a-InGaZnO₄ model prepared by cooling at 270 K/ps, Ga atom (bonded to 4 O; 3.55 Å from the defect) at an O vacancy (charge 0; the missing O was bonded to 2 In and 2 Zn; nearest metals Zn at 1.5 Å, Zn at 1.9 Å, In at 1.9 Å, In at 2.4 Å and Ga at 3.5 Å)
functional: r2SCAN
remark: such values missed their lab check; a learned potential made the glass
C_Q(⁷¹Ga): 9.0 MHz
electric field gradient asymmetry parameter: 0.63